Task: estimate the r²SCAN result for Zn₄AgNi₃ (R3̄m, No. 166).
Answer: wavelength of the reflectance dip 440 nm and dip reflectance 35 %

Task: estimate the r²SCAN result for IrLaGe (I4₁md, No. 109).
Answer: wavelength of the reflectance dip 740 nm and dip reflectance 47 %

Task: estimate the r²SCAN result for Zn₂NiMn (I4/mmm, No. 139).
Answer: wavelength of the reflectance dip 490 nm and dip reflectance 50 %

Task: estimate the r²SCAN result for Al₅Zn₆Ag (C2/m, No. 12).
Answer: wavelength of the reflectance dip 550 nm and dip reflectance 78 %

Q: What does r²SCAN give for Ti4Fe3Pt (P4/mmm)?
A: The wavelength of the reflectance dip is 450 nm and the dip reflectance is 45 %.

Q: What does r²SCAN give for Zn₃Au₄Sr₂Si (P4̄m2, No. 115)?
A: The wavelength of the reflectance dip is 670 nm and the dip reflectance is 66 %.

Task: estimate the r²SCAN result for Sr2NiAgAs2 (P-6m2).
Answer: wavelength of the reflectance dip 730 nm and dip reflectance 25 %

Task: estimate the r²SCAN result for Al₃CuSr (I4mm, No. 107).
Answer: wavelength of the reflectance dip 480 nm and dip reflectance 50 %